- Si(111), with one CH3 on each top Si atom, etch step (*Si)3Si(CH3) + HF(g) → (*Si)3SiF + CH4(g) (HF replacing CH3), 1.15 nm² cell: rev-vdW-DF2//r²SCAN+rVV10 (remark: r2SCAN+rVV10 missed its lab check on barriers) activation barrier (from the adsorbed state) 1.84 eV, transition-state energy (relative to the separated reactants) 1.70 eV, reverse barrier (from the adsorbed products) 3.17 eV
- a-SiO2 (4.1 OH/nm²), reaction O-H* + Hf(MeCp)2Me(OMe) → O-Hf(MeCp)2(OMe)* + CH4 (Hf(MeCp)2Me(OMe) = methoxo(methyl)bis(methylcyclopentadienyl)hafnium), 1.45 nm² cell: optB88-vdW//r²SCAN+rVV10 (remark: r2SCAN+rVV10 missed its lab check on barriers; a lower path may exist; one patch of a glass that a learned potential made; the reference surface relaxed to a lower form; the slab has a lower form) activation barrier (from the adsorbed state) 0.78 eV, transition-state energy (relative to the separated reactants) -1.06 eV
- otherwise adsorbate-free Ge(001)-(2×1), reaction H* + H* → H2(g) (recombinative desorption) at neighbouring atoms of two dimers in one row (Ge-H and Sn-H), 2.56 nm² cell: rev-vdW-DF2//r²SCAN+rVV10 (remark: r2SCAN+rVV10 missed its lab check on barriers) activation barrier 1.02 eV, reverse barrier (from the adsorbed products) 0.70 eV
- amorphous Al2O3 with 7.2 F per nm², ligand transfer F* + AlH(CH3)2 → H* + AlF(CH3)2, which hands H to a top Al atom (originally bonded to 2 O and 2 F), 1.11 nm² cell: ωB97M-V//r²SCAN+rVV10 (remark: r2SCAN+rVV10 missed its lab check on barriers; no saddle was found; one patch of a glass that a learned potential made; the barrier may be largely the molecule's release from another site; the surface is metastable, as it has a lower form) activation barrier (from the adsorbed state) 1.62 eV
- a-Si3N4 slab terminated by NH2 (4.3 nm⁻²) and NH (4.3 nm⁻²), reaction PhSH → SPh* + H* (by S-H scission, opening one of the surface's Si-N bonds; PhSH = benzenethiol), 1.16 nm² cell: rev-vdW-DF2//r²SCAN+rVV10 (remark: r2SCAN+rVV10 missed its lab check on barriers; a lower path may exist; its edge-sharing tetrahedra may be unusually reactive; one patch of a glass that a learned potential made; the slab has a lower form) activation barrier (from the adsorbed state) 0.67 eV, transition-state energy (relative to the separated reactants) -0.09 eV
- 2×1-reconstructed Si0.5Ge0.5(100) surface, one Cl per dimer atom, etch step (*Ge)2GeCl2 + HCl(g) → (*Ge)GeCl3 + *GeH (HCl breaking the Ge-Ge back bond; once the site has reacted with 1 Cl2), at a site where one Ge atom starts bonded to Cl at 2.14, Cl at 2.25, Ge at 2.43, Ge at 2.53 Å, 1.22 nm² cell: r²SCAN+rVV10 (remark: this method missed its lab check on barriers; includes the strain of a crowded layer; one random arrangement of the alloy) activation barrier (from the adsorbed state) 1.23 eV, transition-state energy (relative to the separated reactants) 0.95 eV, reverse barrier 1.68 eV